Computed values

Crystal, Space group, Case, Theory, Remark, Calculated E_gap [eV], measured
V₂Os, P3̄m1, -, DFT (r2SCAN), -, 0.00, -
CH4N2S, P4/nmm, -, DFT (PBEsol), -, 3.91, -
hexagonal tantalum diboride, -, +1.2% uniaxial deformation along [112̄0], DFT-LDA, -, 0.00, "unstrained TaB2 (P6/mmm): band gap = 0 eV (metallic, no gap)"
Sn₃HfSSe₇, Cm, -, r2SCANh, -, 0.66, -
Au5Sn, R32, -, WC, -, 0.00, "band gap = 0 eV (a metal, no gap)"
Nb₃Ru, Pm3̄n, -1% uniaxial deformation along [111], hybrid DFT (HSE06), -, 0.00, -
Al₄SiO₈, C2/m, (001) in-plane biaxial strain of -3.6%, TASK, -, 7.72, "unstrained Al4SiO8 (mullite, Pbam): band gap = 7.7 eV (single crystal, electron energy loss)"
BaCa₂MgSi₂O₈, P3̄m1, -, DD-PBE0, -, 7.73, -
Ca₄PdSe₆, R3̄c, -, DFT-LDA, doubtful: the gap is so narrow that the bands may be crossed or inverted, 0.13, -
Sn₂Ge₃Se₃Te₂, R3̄m, -, r2SCAN+rVV10, doubtful: the gap is so narrow that the bands may be crossed or inverted, 0.02, -
C₂₆H₁₈Se₂, P1̄, at a pressure of 0.5 GPa, DD-PBE0, -, 3.44, -
Co₃AgAl₄, P4/mmm, -, DFT-LDA, -, 0.00, -